M-phase (P21/c) Hf₀.₅Zr₀.₅O₂ (110) film with 8 layers of metal ions and vacuum on both sides, ordered in alternate Hf and Zr planes, surface peroxide formed by adding 3 O per face to a 38 Å² cell | one-shot HSE06 on r2SCAN+rVV10 orbitals and geometries (remark: this method missed its lab check; the k-mesh can miss a band edge) | ionisation energy (from the bulk band edge, face with the higher vacuum level): 9.16 eV | ionisation energy (from the bulk band edge, face with the lower vacuum level): 8.66 eV
M-phase (P21/c) ZrO₂ (001) film with 6 layers of metal ions and vacuum on both sides, 2×1 cell, bare, 2 Al on Zr sites and 1 O vacancy per 54 Å² cell, dopants in the outermost cation layer | one-shot HSE06 on r2SCAN+rVV10 orbitals and geometries (remark: not checked against measurements; the k-mesh can miss a band edge) | ionisation energy (face near the dopants): 8.58 eV | ionisation energy (far face): 8.55 eV | electron affinity (face near the dopants): 3.34 eV | electron affinity (far face): 3.32 eV | theoretical band gap (counting any surface states): 5.24 eV
unsupported (110) nanosheet comprising 6 cationic layers of t-ZrO₂ (P42/nmc), Miller indices referred to a 3.6 × 3.6 × 5.2 Å cell, 1 HCl adsorbed per 26 Å² surface cell on each side | one-shot HSE06 on r2SCAN+rVV10 orbitals and geometries (remark: this method missed its lab check; it may have no barrier to the lower form; sensitive to the arrangement of H; only metastable; the k-mesh can miss a band edge) | ionisation energy (from the bulk band edge, face with the higher vacuum level): 8.63 eV | ionisation energy (from the bulk band edge, face with the lower vacuum level): 8.50 eV
substrate-free alpha-Al₂O₃ film (R3̄c corundum) with (112̄0) orientation and 6 layers of cations, indexed with a = 4.8 Å, b = 4.8 Å, c = 13.0 Å, 1 × (O → 2 Cl) per 36 Å² surface cell on each side | one-shot HSE06 on r2SCAN+rVV10 orbitals and geometries (remark: not checked against measurements; the k-mesh can miss a band edge) | ionisation energy (mean of both faces): 8.39 eV | electron affinity (mean of both faces): 1.94 eV | theoretical band gap (counting any surface states): 6.44 eV
a free-standing (010) film of 6 cation layers cut from polar orthorhombic (Pca21) Hf0.5Zr0.5O2, polar axis c, Hf and Zr in alternate planes, 2×1 cell, bare, doped with 2 La for Hf and 1 O vacancy per 53 Å² cell, dopants in the middle layers | one-shot HSE06 on r2SCAN+rVV10 orbitals and geometries (remark: not checked against measurements; the doped film is only metastable; the k-mesh can miss a band edge) | ionisation energy (face with the higher vacuum level): 8.85 eV | ionisation energy (face with the lower vacuum level): 8.18 eV | electron affinity (face with the higher vacuum level): 4.40 eV | electron affinity (face with the lower vacuum level): 3.72 eV | theoretical band gap (counting any surface states): 4.46 eV
M-phase (P21/c) HfO₂ (011) film with 8 layers of metal ions and vacuum on both sides, 3 O adsorbed as peroxide per 37 Å² cell on each surface | one-shot HSE06 on r2SCAN+rVV10 orbitals and geometries (remark: this method missed its lab check; the k-mesh can miss a band edge) | ionisation energy (from the bulk band edge, mean of both faces): 9.21 eV
a free-standing (0001) film of 7 cation layers cut from wurtzite (P63mc) ZnO, 2×2 cell, with 2 × (OH⁻ added on the positive face and H⁺ added on the negative face), doped with 2 N for O and 1 O vacancy per 36 Å² cell, dopants in the outermost cation layer at the polarization's negative face | one-shot HSE06 on r2SCAN+rVV10 orbitals and geometries (remark: not checked against measurements; sensitive to the arrangement of H; the k-mesh can miss a band edge) | ionisation energy (polarization's positive face): 4.62 eV | ionisation energy (polarization's negative face): 5.43 eV | electron affinity (polarization's positive face): 2.97 eV | electron affinity (polarization's negative face): 3.79 eV | theoretical band gap (counting any surface states): 1.64 eV